We ran HSE06 on a defect pair of the Si self-interstitial and a substitutional Bi impurity (Si_i–Bi_Si) in Si-I (charge 0, spin 1/2, about Cs symmetry, nucleus: Si with 4 Si at 2.33 to 2.37 Å, 5.27 Å from the atom with the most spin, mean of 2 alike) (remark: the isotropic part lacks core polarization) and found that its isotropic ²⁹Si hyperfine coupling a is -22.5 MHz and its axial ²⁹Si hyperfine coupling b (A∥ = a + 2b) is -1.54 MHz.
We ran DD-PBE0 on HSE06 geometries on a defect pair of the H interstitial and La substituting for Hf (H_i–La_Hf) in hafnon (HfSiO4) (charge +1, spin 1/2, about C1 symmetry, nucleus: Si with 4 O at 1.60 to 1.65 Å, 1.65 Å from the atom with the most spin) (remark: the defect's images may have set the spin's place; the isotropic part lacks core polarization) and found that its isotropic ²⁹Si hyperfine coupling a is 24.8 MHz and its axial ²⁹Si hyperfine coupling b (A∥ = a + 2b) is -0.98 MHz.
We ran DD-PBE0 on HSE06 geometries on a defect pair of a vacant C site and vanadium substituting for Si in 4H-SiC (4H polytype, charge +1, spin 1, on the hexagonal site of C and the hexagonal site of Si, about C3v symmetry, nucleus: Si with 3 C at 1.86 Å, 2.95 Å from the atom with the most spin, mean of 3 alike) (remark: the isotropic part lacks core polarization) and found that its isotropic ²⁹Si hyperfine coupling a is -1.79 MHz and its axial ²⁹Si hyperfine coupling b (A∥ = a + 2b) is -2.56 MHz.
We ran HSE06 on Ni on Si's site in zinc-blende SiGe (space group F-43m) (an ordered alloy, charge +1, spin 1/2, about C3v symmetry, nucleus: Si with 4 Ge at 2.39 to 2.41 Å, 3.94 Å from the atom with the most spin, mean of 3 alike) (remark: sensitive to the k-mesh; the isotropic part lacks core polarization) and found that its isotropic ²⁹Si hyperfine coupling a is -18.5 MHz and its axial ²⁹Si hyperfine coupling b (A∥ = a + 2b) is -4.70 MHz.